Computed values

[r²SCAN] Ag2In2GeS6 (Cc) (remark: signs depend on the cell's orientation): ions' part of the Pockels coefficient (r11) = -1.83 pm/V, ions' part of the Pockels coefficient (r42) = -1.20 pm/V, ions' part of the Pockels coefficient (r53) = 0.85 pm/V, ions' part of the Pockels coefficient (r31) = 0.67 pm/V, ions' part of the Pockels coefficient (r23) = -0.34 pm/V, ions' part of the Pockels coefficient (r13) = -0.62 pm/V
[r²SCAN] monoclinic ZnBe2Se3 (Cc) (remark: signs depend on the cell's orientation): ions' part of the Pockels coefficient (r33) = 0.48 pm/V, ions' part of the Pockels coefficient (r21) = 0.27 pm/V, ions' part of the Pockels coefficient (r62) = 0.32 pm/V, ions' part of the Pockels coefficient (r11) = -0.36 pm/V, ions' part of the Pockels coefficient (r51) = -0.19 pm/V, ions' part of the Pockels coefficient (r23) = -0.22 pm/V
[r²SCAN] rhombohedral Na3VO3S (R3c) (remark: signs depend on the cell's orientation): ions' part of the Pockels coefficient (r13) = 0.20 pm/V, ions' part of the Pockels coefficient (r51) = 0.02 pm/V, ions' part of the Pockels coefficient (r33) = 0.65 pm/V, ions' part of the Pockels coefficient (r22) = 0.12 pm/V